DFT results

According to r2SCAN+rVV10, a chromium atom occupying a magnesium lattice site (CrMg) in ordered Mg₀.₅Zn₀.₅Se (P4̄m2) (ordered phase of the alloy) has a minimum Cr–Se interatomic distance in charge state -1 of 2.55 angstrom and a displacement of Cr from the lattice site in charge state -1 of 0.06 angstrom.